Simulation summary

substrate-free film of 7 cation layers cut parallel to (0001) from a wurtzite-type AlN crystal (P63mc), 2×2 cell, with 3 × (OH⁻ added on the positive face and H⁺ added on the negative face), doped with 1 Lu for Al per 33 Å² cell, dopants in the outermost cation layer at the polarization's negative face / r2SCAN+rVV10 (remark: not checked against measurements) / solution energy (taking up rock-salt LuN and giving off wurtzite AlN): 2.220 eV per Lu
free-standing (100) slab of polar orthorhombic (Pca21) ZrO2 with 6 cation layers, polar axis c, 1×2 cell, bare, doped with 2 Lu for Zr and 1 O vacancy per 51 Å² cell, dopants in the middle layers / r2SCAN on r2SCAN+rVV10 geometries (remark: not checked against measurements; the doped film is only metastable; includes a rearrangement of a face) / solution energy of Lu taking up bixbyite Lu2O3 and giving off monoclinic ZrO2: 0.573 eV per Lu / magnitude of the change in the vacuum-level step ΔE_vac due to doping: 0.29 eV
free-standing (001) slab of monoclinic (P21/c) HfO2 with 6 cation layers, 2×1 cell, bare, doped with 2 Lu for Hf and 1 O vacancy per 53 Å² cell, dopants in the middle layers / PBEsol on r2SCAN+rVV10 geometries (remark: not checked against measurements) / solution energy of Lu taking up bixbyite Lu2O3 and giving off monoclinic HfO2: 0.743 eV per Lu / magnitude of the change in the vacuum-level step ΔE_vac due to doping: 0.17 eV